First-principles data

We ran DFT-r2SCAN on an O atom (bonded to 2 Ga and 2 Zn; 2.67 Å from the defect) at interstitial H (charge -1; as a hydroxyl; nearest metals Ga at 2.4 Å, Ga at 2.6 Å, Zn at 2.9 Å, In at 2.9 Å and Zn at 3.0 Å) in a-InGaZnO4 (remark: such values missed their lab check; a learned potential made the glass; it may ionize in a larger cell; metals trap two of the electrons, and in HSE06 such forms are almost never as stable as charge +1; includes a lasting rearrangement of the glass) and found that its electric quadrupole coupling constant C_Q of the O-17 nucleus is -3.24 MHz and its electric-field-gradient (EFG) asymmetry η is 0.53.